## polar tetragonal (P4mm) PbTiO3(001) slab between the (001) faces of two short-circuited chromium electrodes, 16 cation planes thick, ending in TiO2 below and PbO above, bcc Cr strained to fit the film, abrupt single-domain model, polarized toward the top interface, planes counted from the interface that the polarization points away from
r2SCAN+rVV10 results
remark: not checked against measurements
mean QTAIM charge of the cations in cation plane 13: 2.29 e
mean QTAIM charge of the cations in cation plane 14: 1.42 e
mean QTAIM charge of the cations in cation plane 15: 2.24 e
mean QTAIM charge of the cations in cation plane 16: 0.72 e

## VN(001)/P4mm-BaTiO3(001)/VN(001) capacitor under short-circuit boundary conditions, 16 cation planes thick, ending in TiO2 below and BaO above, rock-salt VN strained to fit the film, abrupt single-domain model, polarized away from the top interface, planes counted from the interface that the polarization points away from
r2SCAN+rVV10 results
remark: not checked against measurements
mean QTAIM charge of the cations in cation plane 13: 1.56 e
mean QTAIM charge of the cations in cation plane 14: 2.28 e
mean QTAIM charge of the cations in cation plane 15: 1.57 e
mean QTAIM charge of the cations in cation plane 16: 2.05 e